| Compound | Symmetry | Method | Cell volume per atom [Å^3/atom] |
|---|---|---|---|
| PdAu7 | Fm-3m, No. 225 | SG4 | 16.6 |